Calculated properties

crystal	system	functional	remark	in-plane surface stress τ in the direction of the 7.13 Å cell vector (positive in tension) [N/m]	surface stress σ$_{s}$ perpendicular to the 7.13 Å cell vector (negative if compressive) [N/m]	shear surface stress abs(f$_{12}$) (axis 1 along the 7.13 Å lattice vector) [N/m]
freestanding (101)-oriented tetragonal HfO$_{2}$ (P42/nmc) thin film with a thickness of 5 cation layers	(a, b, c) = (3.6, 3.6, 5.2) Å for indexing, 2:1 F-for-O exchange on both faces, 1 O replaced per face per 45 Å² cell	r²SCAN+rVV10	not checked against measurements; it may have no barrier to the lower form; only metastable	2.50	4.05	0.89